Calculated properties

RhIr$_2$ (I4/mmm) was studied in DFT (LDA), where its N(E) within ~0.2 eV of E$_F$ equals 0.956 states/eV per atom and its Fermi-surface average of v$_F$ equals 6.442 10⁵ m/s. Within DFT-PBEsol, a (100)-oriented surface of GaCu$_2$Pt$_5$ (Pbam) (film thickness 8.1 Å) is found to have a N(E) within ~0.2 eV of E$_F$ of 0.878 states/eV per atom. Within DFT-HSE06, a (110)-oriented surface of Ga$_8$Co$_2$Mn (Cmmm) (film thickness 6.4 Å) is found to have a N(E) within ~0.2 eV of E$_F$ of 0.281 states/eV per atom, a spin polarisation of the electronic states near the Fermi level of 7.90 % and a maximum local spin moment of 3.569 μB. A (101)-oriented surface of AlNiNO (P4/nmm) (film thickness 15.6 Å) was studied in DFT-r2SCAN, where its N(E) within ~0.2 eV of E$_F$ equals 0.257 states/eV per atom. Within DFT (LDA), the (0001) surface of Co3Ga4 (R-3m) (6.4 Å film) is found to have a N(E) within ~0.2 eV of E$_F$ of 0.624 states/eV per atom. A (001)-oriented surface of VHfO$_4$ (Pmmm) (film thickness 10.0 Å) was studied in DFT-r2SCAN, where its N(E) within ~0.2 eV of E$_F$ equals 0.196 states/eV per atom, its spin polarisation of the electronic states near the Fermi level equals 100 % and its maximum local spin moment equals 1.020 μB. A (100)-oriented surface of Zn$_2$Ag$_2$La (I4/mmm) (film thickness 8.5 Å) was studied in DFT (LDA) (remark: doubtful), where its N(E) within ~0.2 eV of E$_F$ equals 0.653 states/eV per atom. Cu$_3$NiPt (Imm2) was studied in OFR2, where its N(E) within ~0.2 eV of E$_F$ equals 0.689 states/eV per atom. The (101) surface of MgRu2Al3 (P4/mmm) (11.7 Å film) was studied in HISS, where its N(E) within ~0.2 eV of E$_F$ equals 0.246 states/eV per atom. A (110)-oriented surface of RuWTi$_2$ (P4/mmm) (film thickness 6.5 Å) was studied in optB88-vdW, where its N(E) within ~0.2 eV of E$_F$ equals 1.437 states/eV per atom. A (010)-oriented surface of AgPt$_2$Ru$_3$ (Cm) (film thickness 4.1 Å) was studied in DFT-r2SCAN, where its N(E) within ~0.2 eV of E$_F$ equals 1.424 states/eV per atom. Within vdW-DF3-opt2, MoW$_2$Nb$_2$ (Fmm2) is found to have a N(E) within ~0.2 eV of E$_F$ of 0.549 states/eV per atom.